Task: estimate the ωB97X-D3(BJ) result for gaseous HfFCl (name: chlorofluorohafnium).
Answer: Hf–F distance 1.897 Å, Hf–Cl distance 2.325 Å and θ(Cl–Hf–F) 141 deg

Task: estimate the ωB97X-D3(BJ) result for the gas-phase TS for protolytic formation of Hf(HCOO)F3 from HfF4 and HCOOH with release of HF (singlet path).
Answer: r(Hf–F) for the bond being broken 2.31 Å, Mayer bond order of the scissile hafnium–fluorine bond 0.31, r(H–O) for the bond being broken 1.52 Å, Mayer bond order of the scissile hydrogen–oxygen bond 0.16, incipient Hf–O bond distance 2.16 Å and BO_Mayer(Hf–O) of the forming bond 0.75

Q: What does ωB97X-D3(BJ) give for the gas-phase reaction HfCpCl3 + SiF(OSiH3)3 → HfCpCl2F + SiCl(OSiH3)3 (second reactant: a molecular model of a fluoride; surface modeled: silica)?
A: The Hf-F distance (new bond, first product) is 1.91 Å, the MBO of the newly formed Hf–F bond in product 1 is 1.02, the charge on Hf in the first product from Hirshfeld population analysis is 0.64 e, the newly formed Si–Cl bond distance in product 2 is 2.06 Å, the MBO(Si–Cl) for the new bond in the second product is 1.12 and the Hirshfeld charge q(Si) at the reaction site of product 2 is 0.57 e.

Task: estimate the ωB97X-D3(BJ) result for gaseous HfF⁻ (triplet, anion of: hafnium monofluoride) (remark: more diffuse functions might bind the anion more; the ion is at best metastable).
Answer: Hf–F distance 1.934 Å